Simulation summary

formula	space group	case	method	formation energy [eV]
monoclinic Ga2Al2AsPSb2	Pm, no. 6	neutral Al(Sb) (site 2 of 2), 32-atom cell, from the pure elements	MACE-MPA-0 (machine-learned potential)	1.2
rhombohedral Zn2SSe	R3m, no. 160	neutral V(Zn) (next to 3 S and 1 Se), 28-atom cell, from the pure elements	r²SCAN	4.1